DFT results

| formula | system | method | remark | result |
|---|---|---|---|---|
| ZrO2:Ga (6.25 cat%) in the monoclinic P21/c phase with compensating V_O on 1.56% of sites | coherent with the (001) plane of the polar phase at +3% biaxial strain, in its own most stable orientation, one SQS supercell (Zr30Ga2O63) | LDA | not checked against measurements | computed Eg (counting any defect levels) 3.57 eV |
| B3-type ZnO with Mn at 25% cation-site occupancy | relaxed lattice parameters and positions (zero stress), one Zn36Mn12O48 SQS, no configurational averaging | r2SCAN+rVV10 | the same calculation in HSE06 missed its lab check; an electronic state is unsure; a structure has almost no gap, so the k-mesh may be too coarse | computed Eg (counting any defect levels) 0.03 eV |
| vacancy-compensated Er-doped Pca2₁ HfO2, Er on 6.25% of cation sites and vacancies on 1.56% of O sites | ε = +2% (biaxial), (001) film, Hf30Er2O63 SQS supercell, uniform P reversal, oxygen moving across the cation planes via a Pbcm structure | HSE06 on r2SCAN+rVV10 geometries | 4f levels left out | computed Eg (at the transition state) 4.64 eV |
| antipolar orthorhombic (Pbca) ZrO2 with Ba on 6.25% of the cation sites and Nb on 12.5% of the cation sites | stress-free, one quasi-random Zr26Nb4Ba2O64 cell | r2SCAN | not checked against measurements | computed Eg (counting any defect levels) 2.84 eV |
| wurtzite-type AlN doped with silicon on 2.08% of the cation sites and carbon on 2.08% of the anion sites | zero stress, single Al47SiCN47 SQS, lowest-energy unconstrained switching path found, 48 f.u. reversed | HSE06 on r2SCAN+rVV10 geometries | - | computed Eg (at the transition state) 4.92 eV |
| polar orthorhombic (Pca21) HfO2 with In on 6.25% of the cation sites and compensating vacancies on 1.56% of the O sites | (001) film at 0% biaxial strain, one quasi-random Hf30In2O63 cell, uniform polarization reversal through the tetragonal structure | HSE06 on r2SCAN+rVV10 geometries | - | computed Eg (at the transition state) 5.13 eV |
| vacancy-compensated Zn-doped Pca2₁ ZrO2, Zn on 3.12% of cation sites and vacancies on 1.56% of O sites | (001) film, in-plane biaxial strain 0%, a single quasi-random Zr31ZnO63 configuration, best (lowest) unconstrained path found for reversing P in 32 f.u. | HSE06 on r2SCAN+rVV10 geometries | - | computed Eg (at the transition state) 5.47 eV |
| ZrO2 (polar orthorhombic, No. 29) doped with Zn and W on 6.25% and 6.25% of the cation sites respectively | stress-free, single Zr28Zn2W2O64 special quasirandom structure, collective polarization reversal through the Pbcm intermediate with oxygen crossing the cation planes | HSE06 on r2SCAN+rVV10 geometries | - | computed Eg (at the transition state) 3.94 eV |